Computed values

Formula	Symmetry	Case	Theory	Remark	Result
Y3Ru2Ni	P4/mmm	neutral Ru-on-Y antisite (8-fold site), 24-atom cell	DFT-HSE06	-	electronic DOS in a window of about ±0.4 eV centered on the Fermi energy 0.432 states/eV per atom; DOS spin polarization near EF -9.70 %; net spin magnetization integrated over the cell 4.471 μB; maximum atom-resolved spin moment 1.823 μB
Ba3CaSe4	Cmmm	-	DFT-r2SCAN	doubtful	electron effective mass 0.43 mₑ
Mo2NbTe8W	P-6m2	-	optB86b-vdW	-	electronic DOS in a window of about ±0.4 eV centered on the Fermi energy 0.331 states/eV per atom
Ag3KTe2	C2/m	-	DFT-PBEsol	-	E_f -0.3 eV/atom
Br4Cl2TeTl2	C2/m	(001) slab, 12.1 Å film	DFT-HSE06	-	surface energy γ 0.0 J/m^2
MgO8Zn7	R3m	-	DFT-HSE06	-	calculated largest eigenvalue gap in the neighborhood of the Fermi level 2.537 eV; calculated E_LUMO − E_HOMO 2.537 eV
CoPtW	Imm2	-	DFT-r2SCAN	-	length of lattice vector a 2.702 Å; b 3.702 Å; c lattice constant 8.181 Å
NbSe2	P-6m2	Ti_{Nb} (site 3 of 3), 1 in 12	HSE06+D3(BJ)	doubtful: the cells may be in different spin or electronic states, so their differences needn't come from the stated change	net spin magnetization integrated over the cell 11 μB
Sr2AgGa	Amm2	Ba substituting for Sr (next to 4 Ag and 3 Ga), 1 in 12	DFT-PBEsol	-	electronic DOS in a window of about ±0.4 eV centered on the Fermi energy 0.804 states/eV per atom
Mo4Rh5Zn	P4/mmm	(101) slab, 5.4 Å film	DFT-r2SCAN	-	surface energy γ 2.7 J/m^2
Cd3S2Se	P6_3mc	neutral V_{Se}, 36-atom cell, from the pure elements	DFT-HSE06	doubtful: it includes the strain energy of another functional's geometry	defect formation enthalpy ΔHf 3.0 eV
AgAsCuO4	I-4	Pt_{Ag}, 1 in 4	DFT-HSE06	-	calculated E_LUMO − E_HOMO 0.000 eV; net spin magnetization integrated over the cell 3 μB; maximum atom-resolved spin moment 0.757 μB
AlCu5Ni6	Immm	Cd_{Cu} (site 3 of 3), 1 in 15	DFT-r2SCAN	-	electronic DOS in a window of about ±0.4 eV centered on the Fermi energy 0.959 states/eV per atom
PtRh2V3	P4/mmm	(110) slab, 5.7 Å film	DFT-r2SCAN	-	calculated E_gap 0.0 eV
Al7Cu2Rh2	C2/m	-	DFT-r2SCAN	-	V/N 14 Å³ per atom
Al4Cu2Ni3Pt	P3m1	-	DFT-PBEsol	-	calculated E_gap 0.0 eV
Pt3GaO8	R-3m	neutral Ga interstitial, 24-atom cell, from the pure elements	DFT (LDA)	doubtful: it includes the strain energy of another functional's geometry	defect formation enthalpy ΔHf -2.7 eV
N3Zr4	I4/mmm	(100) slab, 6.8 Å film	DFT-r2SCAN	-	electronic DOS in a window of about ±0.2 eV centered on the Fermi energy 0.476 states/eV per atom
Pt4RhTa5	P4/mmm	(101) slab, 11.1 Å film	r2SCAN+rVV10+SOC	-	electronic DOS in a window of about ±0.2 eV centered on the Fermi energy 0.852 states/eV per atom
Hf3S4Te2	C2/m	Nb_{Hf} (5-fold site), 1 in 9	HISS	-	electronic DOS in a window of about ±0.4 eV centered on the Fermi energy 0.167 states/eV per atom
Al3CoTi4	Cm	(010) slab, 7.5 Å film	r2SCAN+rVV10	-	electronic DOS in a window of about ±0.2 eV centered on the Fermi energy 1.020 states/eV per atom
1T-SiTe2	P-3m1	-	DFT-r2SCAN	-	electronic DOS in a window of about ±0.4 eV centered on the Fermi energy 0.373 states/eV per atom
InLuSc2Se8Tl4	C2/m	-	vdW-DF-C09	doubtful: it includes the strain energy of another functional's geometry	E_f -1.2 eV/atom
InN8ScY6	P2/m	neutral In_{Y} (site 3 of 4), 32-atom cell, from the pure elements	DFT-HSE06	doubtful: it includes the strain energy of another functional's geometry	defect formation enthalpy ΔHf 4.4 eV
NbS10W4	Cm	-	HSE06+D3(BJ)	-	electronic DOS in a window of about ±0.4 eV centered on the Fermi energy 0.175 states/eV per atom
As2La2Rh	P6_3/mmc	Co_{Rh}, 1 in 6	DFT-PBEsol	-	electronic DOS in a window of about ±0.4 eV centered on the Fermi energy 0.614 states/eV per atom; DOS spin polarization near EF -13.99 %; net spin magnetization integrated over the cell 1.532 μB; maximum atom-resolved spin moment 1.007 μB
Ta3Pd	Cmmm	(100) surface, 3.4 Å film	EAM (force field)	-	surface energy γ 2.3 J/m^2
FrSnBr3	Pm-3m	Al substituting for Sn, 25% Al	TASK	-	calculated E_LUMO − E_HOMO 0.000 eV
Hf4NiSn	P4/mcc	-	DFT-HSE06	doubtful: it includes the strain energy of another functional's geometry	E_f -0.3 eV/atom
Cu5Mg	-	(110) slab, about 10 Å thick ({311} on the underlying cubic axes)	DFT-r2SCAN	-	electronic DOS in a window of about ±0.2 eV centered on the Fermi energy 0.334 states/eV per atom
Ge6MoV2	C222	-	HSEsol	-	electronic DOS in a window of about ±0.4 eV centered on the Fermi energy 0.326 states/eV per atom
argutite (GeO2)	-	Ta_{Ge}, 1 in 8	r2SCAN+D3(BJ)-ATM	-	ΔE_sub -2.2 eV